Q: What does GFN1-xTB (tight binding) give for GaAlAs2 (Cm, No. 8) (ε = +1.5% along [100], all other strain components zero)?
A: The strain energy is 1.724 meV/atom and the σ (uniaxial, tension positive) is 1.597 GPa.

Task: estimate the GGA-PBE result for Pb2ZrNbO6 (P4/mmm) (-2.25% uniaxial strain along [001]) (remark: doubtful).
Answer: strain energy 6.052 meV/atom

Task: estimate the GGA-PBEsol result for PbB2GeO6 (R-3, No. 148) ((0001) in-plane biaxial strain of -3%).
Answer: strain energy 16.45 meV/atom and average in-plane stress (tensile positive) -7.746 GPa

Q: What does PET-OMat-S (machine-learned potential) give for MnFePd3Co3 (P2/m, No. 10) ((010)-plane biaxial strain: +4.5%, cell clamped out of plane)?
A: The strain energy is 45.31 meV/atom and the average in-plane stress (tensile positive) is 11.21 GPa.